formula, space group, case, method, remark, result
orthorhombic NaLaTi2O6, #31, "neutral lithium in an interstitial position, 40 atoms per supercell, pure elements as reference", HSE06, doubtful: it includes the strain energy of another functional's geometry, formation energy E_f 0.40 eV
tetragonal CaY2O2, #139, "(100) surface, thickness t = 7.8 Å", MACE-MPA-0 (machine-learned potential), -, surface energy γ 0.58 J m-2
orthorhombic CaB2S4, #66, -, r²SCAN, -, lattice parameter a 5.177 Å; lattice parameter b 9.857 Å; c lattice constant 9.886 Å
triclinic NbMo3Se6Te2, #1, -, LDA, -, density of states within about 0.4 eV of the Fermi energy 0.335 states/eV per atom
orthorhombic ordered Mg0.25Cd0.75Te, #38, "tellurium-site arsenic (next to 2 Cd and 2 Mg), 1-in-16 replacement", AM05, doubtful: it includes the strain energy of another functional's geometry, substitutional energy 1.73 eV
monoclinic LaY3S6, #11, -, PET-OMAD-S (machine-learned potential), -, enthalpy of formation -2.13 eV per atom
tetragonal V4GaGe, #123, "(110) surface, thickness t = 8.9 Å", r²SCAN, -, work function Φ 4.54 eV
orthorhombic InGa3P3As, #38, "gallium-site germanium (next to 1 As and 3 P), 1-in-12 replacement", SevenNet-l3i5 (machine-learned potential), -, substitutional energy 0.81 eV
monoclinic La4Pd2Ag5, #10, "(100) surface, thickness t = 14.8 Å", r²SCAN, -, avg. NN distance r_NN 2.852 Å; slab thickness d between the centres of the outermost atoms 14.25 Å; minimum nearest-neighbour distance 2.700 Å
hexagonal Ca3MnGa3Ge2, #189, -, GGA-PBEsol, -, enthalpy of formation -0.43 eV per atom
orthorhombic Zr3RhN, #63, "(110) surface, thickness t = 12.5 Å", MGGAC, -, work function Φ 3.41 eV
monoclinic NiMoAlB2, #12, -, GGA-PBEsol, -, volume 10.4 A^3/atom
trigonal Ag5Cu4, #157, "silver-site cadmium (next to 8 Ag and 4 Cu), with 6.67% cadmium", GGA-PBEsol, doubtful, density of states within about 0.4 eV of the Fermi energy 0.317 states/eV per atom
CuCdAlS3, Cm, "neutral S vacancy (next to 1 Al, 2 Cd and 1 Cu), 36-atom cell, from the pure elements", optB88-vdW, doubtful: it includes the strain energy of another functional's geometry, formation energy E_f 2.51 eV
Zr4TiC5, I4/mmm, "(110) surface, 9.2 Å film", PET-OMat-S (machine-learned potential), -, surface energy γ 1.50 J m-2
monoclinic CsRbAuP, #11, "neutral phosphorus vacancy, calculated in a cell of 32 atoms", r²SCAN, "doubtful: the moment doesn't fit the electron count, so bands are partly filled on this k-mesh", total magnetization of the cell 0.750 μ_B; highest spin magnetic moment among all atomic sites 0.035 μ_B